DFT results

compound  space group  functional  frequency of the lowest Γ-point optical mode (negative values denote imaginary frequencies) [cm^-1]  mean clamped-ion dielectric constant  orientationally averaged refractive index in the long-wavelength limit
ordered Rb1.25K0.75S  Pm  PBEsol  39.22  3.607  1.899